compound & symmetry & case & functional & result \\
\hline
beta-Si3N4 & P63/m & Hf on Si's site next to P on Si's site, charge -1, atom: P with 3 N at 1.62 to 1.71 Å and 2 Si at 2.47 Å, part of the defect & r2SCAN & ground-state Bader charge of P 2.11 e \\
ZrN & Fm3̄m & bound P–vacancy pair, with the vacancy on the Zr site,, P next to 1 N & r2SCAN & q_Bader(P) -0.01 e; P Bader volume 15.8 Å3 \\